vacuum-separated ZrO₂ (001) slab containing 6 cation layers and constructed from the monoclinic structure (space group P21/c), 2 × 1 lateral supercell, no passivation, Lu_Zr ×2 and V_O ×1 per 54 Å² cell, dopants in the outermost cation plane by r2SCAN+rVV10 (remark: this method missed its lab check; the doped film is only metastable with the dopants in the middle) => segregation energy from the film's middle (negative if favorable) -0.407 eV per Lu
unsupported (101̄0) nanosheet of 6 cation layers taken from the wurtzite polymorph of AlN (P6_3mc), 3×2 lateral cell (92 Å²), no adsorbates, 1 substitutional Lu at Al sites, dopants in cation layer 1 from the surface by LDA on r2SCAN+rVV10 geometries (remark: the same calculation in r2SCAN+rVV10 missed its lab check) => segregation energy from the film's middle (negative if favorable) -1.457 eV per Lu